Calculated properties

We ran DFT (r2SCAN) on MgRhAuZn [Pmmm] (remark: metallic, and in good metals electrons carry most of the heat) and found that its B/G is 2.28, its speed of sound (longitudinal) is 4.52 km s⁻¹, its transverse acoustic velocity is 2.38 km s⁻¹, its mean acoustic wave velocity is 2.66 km s⁻¹, its Debye temperature θD is 321 K and its minimum lattice thermal conductivity is 0.85 W/mK.